{"formula": "cubic zirconium oxide", "xc": "r2SCAN+rVV10", "B0 [GPa]": 262, "measured": "ZrO2 (cubic, Fm-3m): bulk modulus 239 GPa (film, nanostructure, nanocrystalline, 5-10 nm grains, stabilizer-free, derived from indentation, nanoindentation)"}